1. Co2TaB in P2_1/c, no. 14: r²SCAN E_form -0.41 eV per atom
2. aluminum monoxide in Imm2, no. 44: LAK theoretical lowest direct bandgap 3.014 eV